Computed values

We ran GGA-PBEsol on a substitutional nickel impurity at the cobalt site (site 2 of 2) in Co₃Cu₄ (R3̄m, #166) (8.33% Ni) and found that its N(E) within ~0.4 eV of E_F is 0.916 states/eV per atom, its spin polarisation near the Fermi level is -58.09 %, its total magnetic moment per cell is 17.41 μB and its largest local magnetic moment (spin contribution) is 1.606 μB. We ran PBEsol+SOC on Th3P4-type Gd₃S₄ and found that its N(E) within ~0.4 eV of E_F is 1.770 states/eV per atom, its largest local magnetic moment (spin contribution) is 6.561 μB and its maximum absolute local orbital moment is 0.301 μB. When a substitutional selenium impurity at the sulfur site (4-fold site) in S₄Sc₃ (P1̄, #2) (1 in 16) is calculated with BEEF-vdW, the N(E) within ~0.4 eV of E_F is 0.333 states/eV per atom. We ran HSE on a substitutional copper impurity at the platinum site in MnP-type PtSi (12.5% Cu) and found that its N(E) within ~0.4 eV of E_F is 0.201 states/eV per atom. We ran SG4 on a substitutional cadmium impurity at the zinc site in Cu₂Hf₃PtZn₃ (P6̄2m, #189) (16.7% Cd) and found that its N(E) within ~0.4 eV of E_F is 0.688 states/eV per atom. When a neutral indium vacancy in InSn₃Te₄ (P4/mmm, #123) (32-atom cell) is calculated with r²SCAN, the N(E) within ~0.4 eV of E_F is 0.245 states/eV per atom. We ran HSE on a neutral indium vacancy in In₂Mg₄N (I4₁/amd, #141) (28-atom cell) and found that its N(E) within ~0.4 eV of E_F is 0.195 states/eV per atom. We ran r²SCAN on a neutral tin vacancy in Ca₂SnZn (P4/mmm, #123) (32-atom cell) and found that its N(E) within ~0.4 eV of E_F is 0.442 states/eV per atom. We ran r²SCAN on a substitutional phosphorus impurity at the tellurium site in CsCl-type NpTe (1 in 16) and found that its N(E) within ~0.4 eV of E_F is 0.650 states/eV per atom, its spin polarisation near the Fermi level is 64.12 %, its total magnetic moment per cell is 76.42 μB and its largest local magnetic moment (spin contribution) is 4.328 μB. We ran r²SCAN on MnS₄V (P1̄, #2) and found that its N(E) within ~0.4 eV of E_F is 0.338 states/eV per atom, its spin polarisation near the Fermi level is 80.92 % and its largest local magnetic moment (spin contribution) is 3.191 μB. When a substitutional iodine impurity at the tellurium site in AgNi₂Te₃ (P3̄m1, #164) (1 in 18) is calculated with vdW-DF2, the N(E) within ~0.4 eV of E_F is 0.320 states/eV per atom. We ran GGA-PBEsol on CoNiIn12 (I4/mmm) and found that its N(E) within ~0.4 eV of E_F is 0.547 states/eV per atom and its excess enthalpy over a mechanical mixture of P4/mmm NiIn₆ and P4/mmm CoIn₆ is 0.170 meV atom⁻¹. We ran HSE03 on CdSn4Te5 (I4/mmm) and found that its N(E) within ~0.4 eV of E_F is 0.087 states/eV per atom. We ran r²SCAN on IrO₂ (Pa3̄, #205) and found that its N(E) within ~0.4 eV of E_F is 0.611 states/eV per atom. We ran OFR2 on AlB₇N₄P₄ (Cm, #8) and found that its N(E) within ~0.4 eV of E_F is 0.072 states/eV per atom. When full-Heusler Co₂FeGe is calculated with r²SCAN (remark: doubtful: the average over energy may be far from the value at the Fermi level itself, and can even change the other way), the N(E) within ~0.4 eV of E_F is 0.242 states/eV per atom and the spin polarisation near the Fermi level is 23.80 %. When CGe₅Si₄ (Imm2, #44) is calculated with LDA, the N(E) within ~0.4 eV of E_F is 0.074 states/eV per atom. We ran GGA-PBEsol on C₄Mo₃N₂Ta₃ (P2, #3) and found that its N(E) within ~0.4 eV of E_F is 0.341 states/eV per atom, its Hill shear modulus is 228.0 GPa, its Hill-averaged Young's modulus is 563.1 GPa, its largest normal-mode wavenumber at the simulation cell's Brillouin-zone center is 693.0 1/cm, its excess enthalpy over a mechanical mixture of Pmm2 TaMoN₂ and Pmm2 TaMoC₂ is -110.0 meV atom⁻¹ and its ν (Hill average) is 0.235. When Te (Pm-3m) is calculated with GGA-PBEsol, the N(E) within ~0.4 eV of E_F is 0.578 states/eV per atom. When a substitutional silicon impurity at the carbon site (site 1 of 2) in C₃P₂Ti₅ (R3̄m, #166) (1 in 12) is calculated with LDA, the N(E) within ~0.4 eV of E_F is 0.428 states/eV per atom. We ran r²SCAN on NiAs-type NbS (P63/mmc) and found that its N(E) within ~0.4 eV of E_F is 0.607 states/eV per atom. When a neutral oxygen vacancy in K₂NbO₆Ru (Fm3̄m, #225) (30-atom cell) is calculated with r²SCAN, the N(E) within ~0.4 eV of E_F is 0.462 states/eV per atom. We ran r²SCAN on a neutral lanthanum vacancy (next to 1 As, 3 S and 2 Sn) in AsLa₄S₂Sn (P2/m, #10) (32-atom cell) and found that its N(E) within ~0.4 eV of E_F is 0.338 states/eV per atom. We ran rev-vdW-DF2 on Pt₄S₄Se₆Ti (P3m1, #156) and found that its N(E) within ~0.4 eV of E_F is 0.304 states/eV per atom.